1. Bi4MgO8 (P-1): PET-OMAD-S+D3(BJ) (machine-learned potential) lowest optical phonon frequency at Γ (imaginary shown as negative) 51.90 cm-1
2. Sn2MoSc3N2 (P3m1): MS2 volume per atom 16 Å³/atom
3. Pt3Hf2 (I4/mmm): RPA@r2SCAN (remark: doubtful: it includes the strain energy of another functional's geometry) enthalpy of formation -1.2 eV/atom
4. Rh4Cr (I4/m): GGA-PBEsol C13 187.8 GPa, C33 391.4 GPa, C44 205.4 GPa, maximum local spin moment 1.546 Bohr magnetons, Hill-averaged Poisson ratio 0.245, longitudinal acoustic velocity (polycrystalline average) 6.362 km/s
5. PtRh3La2 (R-3m): HSE lowest optical phonon frequency at Γ (imaginary shown as negative) 69.81 cm-1
6. Li2MgGeSe4 (I-4): WC enthalpy of formation -0.9 eV/atom
7. NbZr2TiN4 (Pmm2): GGA-PBEsol lowest optical phonon frequency at Γ (imaginary shown as negative) 177.8 cm-1, electron-phonon coupling constant λ 0.489, electron mean free path (EMFP) at room temperature 5.463 nm
8. RbO2Cl (Cmcm), +1% (001) biaxial strain: HSE theoretical band gap 4.2 eV
9. Zn3N2 (P-3m1): GGA-PBEsol lowest optical phonon frequency at Γ (imaginary shown as negative) -120.7 cm-1
10. AlIrTaLi (F-43m): r²SCAN static dielectric constant κ 31
11. Mo3Ti (P4/mmm): GGA-PBEsol electronic density of states near the Fermi level (within about 0.2 eV) 0.691 states/eV per atom, mean Fermi speed 5.923 10⁵ m/s, GH 94.35 GPa, E_VRH 249.2 GPa, C11 404.6 GPa, C12 156.7 GPa
12. Ca6SnO8 (Fm-3m): PET-OMat-S+D3(BJ) (machine-learned potential) B0 106 GPa
13. Cs2CuAuCl6 (I4/mmm): SOGGA11 theoretical band gap 0.5 eV
14. Zn2HgCdTe2Se2 (P2): GGA-PBEsol (remark: doubtful: the gap is so narrow that the bands may be inverted) conduction-band effective mass 0.03 m_e
15. SnAuSb (Pmn21): r2SCAN+rVV10 enthalpy of formation -0.1 eV/atom
16. Sc4LiMg (P-1): LDA (remark: doubtful: it includes the strain energy of another functional's geometry) enthalpy of formation 0.1 eV/atom